DFT results

According to SevenNet-0+D3(BJ) (machine-learned potential), C<sub>5</sub>H<sub>8</sub>N<sub>4</sub>O<sub>4</sub> [Cc, monoclinic] (4 GPa) (remark: doubtful: it relaxed to a cell whose proportions differ from the given one's by over 8%) has a lowest optical phonon at the zone centre (negative if imaginary) of 73.34 cm⁻¹.
According to PET-OMat-S (machine-learned potential), Ta<sub>3</sub>PdAu<sub>2</sub>Zn<sub>6</sub> intermetallic [Cmmm, orthorhombic] has a lowest optical phonon at the zone centre (negative if imaginary) of 42.77 cm⁻¹.
At the PET-MAD-S 1.6 (machine-learned potential) level, ordered Mg<sub>0.2</sub>Hg<sub>0.2</sub>Zn<sub>0.6</sub>Se [Imm2, orthorhombic] shows a lowest optical phonon at the zone centre (negative if imaginary) of 26.86 cm⁻¹.
According to PET-OMAD-S (machine-learned potential), the barium platinum silicide BaPtSi<sub>3</sub> [I4mm, tetragonal] (-4.5% (001) biaxial strain) has a lowest optical phonon at the zone centre (negative if imaginary) of 123.5 cm⁻¹.
At the SevenNet-l3i5 (machine-learned potential) level, Y2MnIr4As3 [P-4m2] (remark: not the ground state; doubtful: it relaxed to a cell whose proportions differ from the given one's by over 8%) shows a lowest optical phonon at the zone centre (negative if imaginary) of 44.00 cm⁻¹.
According to PET-MAD-S 1.6 (machine-learned potential), Fr4CaP2 [R-3m] has a lowest optical phonon at the zone centre (negative if imaginary) of 30.64 cm⁻¹.
According to r2SCAN, MnIr<sub>2</sub>Sn intermetallic [Fm-3m, cubic] has a lowest optical phonon at the zone centre (negative if imaginary) of 130.6 cm⁻¹.
At the GFN1-xTB (tight binding) level, Ag8Al [I4/mmm] shows a lowest optical phonon at the zone centre (negative if imaginary) of 76.54 cm⁻¹.
According to PBEsol, the neptunium gold germanide NpAu<sub>2</sub>Ge<sub>2</sub> [I4/mmm, tetragonal] (remark: not the ground state) has a lowest optical phonon at the zone centre (negative if imaginary) of 37.70 cm⁻¹.
According to PET-OMat-S (machine-learned potential), Zr<sub>2</sub>ScRh<sub>3</sub> intermetallic [Immm, orthorhombic] has a lowest optical phonon at the zone centre (negative if imaginary) of 81.98 cm⁻¹.
At the MACE-MPA-0 (machine-learned potential) level, the magnesium manganese boride MgMn<sub>2</sub>B<sub>2</sub> [I4/mmm, tetragonal] shows a lowest optical phonon at the zone centre (negative if imaginary) of 119.5 cm⁻¹.
According to EAM (force field), TaMoCo intermetallic [I4mm, tetragonal] (remark: doubtful: it relaxed to a cell whose proportions differ from the given one's by over 8%) has a lowest optical phonon at the zone centre (negative if imaginary) of 142.9 cm⁻¹.
According to PET-MAD-S 1.6+D3(BJ) (machine-learned potential), B<sub>4</sub>P<sub>5</sub>Sc [I-4, tetragonal] has a lowest optical phonon at the zone centre (negative if imaginary) of 119.1 cm⁻¹.
According to HISS, CaTiH4 [R-3m] has a lowest optical phonon at the zone centre (negative if imaginary) of 180.4 cm⁻¹.
At the rev-vdW-DF2 level, Cl [Cmce, orthorhombic] shows a lowest optical phonon at the zone centre (negative if imaginary) of 36.60 cm⁻¹.
According to MACE-MPA-0 (machine-learned potential), Ba2ZrPbO6 [P4/mmm] has a lowest optical phonon at the zone centre (negative if imaginary) of 62.80 cm⁻¹.
According to GFN1-xTB (tight binding), V3MoC4 [P4/mmm] has a lowest optical phonon at the zone centre (negative if imaginary) of 115.9 cm⁻¹.
According to PET-OMAD-S (machine-learned potential), La<sub>3</sub>Hg<sub>2</sub>Sn<sub>4</sub> intermetallic [C2/m, monoclinic] has a lowest optical phonon at the zone centre (negative if imaginary) of 48.27 cm⁻¹.
According to rVV10, C<sub>20</sub>F<sub>18</sub> [C2, monoclinic] has a lowest optical phonon at the zone centre (negative if imaginary) of 31.65 cm⁻¹.
According to HSE06, Hf2Cu2PbSiAs2 [P-4m2] has a lowest optical phonon at the zone centre (negative if imaginary) of 59.20 cm⁻¹.
At the MACE-MPA-0 (machine-learned potential) level, the manganese bismuth iron oxide MnBi<sub>2</sub>FeO<sub>6</sub> [R-3, rhombohedral] shows a lowest optical phonon at the zone centre (negative if imaginary) of 100.8 cm⁻¹.
At the CHGNet 0.3.0+D3(BJ) (machine-learned potential) level, CO2 [P42/mnm] (at 4 GPa) (remark: doubtful: it relaxed to a cell whose proportions differ from the given one's by over 8%) shows a lowest optical phonon at the zone centre (negative if imaginary) of 116.2 cm⁻¹.
According to PBEsol, Ge<sub>2</sub>NbSi<sub>2</sub>Ti [F222, orthorhombic] has a lowest optical phonon at the zone centre (negative if imaginary) of 120.0 cm⁻¹.
According to rVV10, C14H10 [P21] (at 4 GPa) (remark: doubtful: the cell isn't fully relaxed) has a lowest optical phonon at the zone centre (negative if imaginary) of 50.37 cm⁻¹.
At the PBEsol level, VNb<sub>7</sub> intermetallic [P4/mmm, tetragonal] shows a lowest optical phonon at the zone centre (negative if imaginary) of 106.8 cm⁻¹.
At the HSE06 level, ordered Hf<sub>0.5</sub>Zr<sub>1.5</sub>PbAs [P3m1, trigonal] shows a lowest optical phonon at the zone centre (negative if imaginary) of 54.84 cm⁻¹.
At the PBEsol level, TiMn2In [P4/mmm] (remark: doubtful) shows a lowest optical phonon at the zone centre (negative if imaginary) of 120.6 cm⁻¹.
According to PBEsol, YIn4 [P21/m] has a lowest optical phonon at the zone centre (negative if imaginary) of 29.96 cm⁻¹.
According to PET-OMat-S (machine-learned potential), WRu<sub>6</sub>Ti<sub>5</sub> intermetallic [Cmmm, orthorhombic] has a lowest optical phonon at the zone centre (negative if imaginary) of 116.1 cm⁻¹.
According to PBEsol, GeMgNSr<sub>2</sub> [P2<sub>1</sub>/m, monoclinic] has a lowest optical phonon at the zone centre (negative if imaginary) of 46.04 cm⁻¹.
At the PET-OMat-S (machine-learned potential) level, ordered FeNi<sub>2</sub>Se<sub>0.5</sub>S<sub>1.5</sub> [Cm, monoclinic] shows a lowest optical phonon at the zone centre (negative if imaginary) of -35.17 cm⁻¹.
According to rVV10, C20H14N2O8 [P-1] (at 8 GPa) (remark: doubtful: the cell isn't fully relaxed) has a lowest optical phonon at the zone centre (negative if imaginary) of 51.82 cm⁻¹.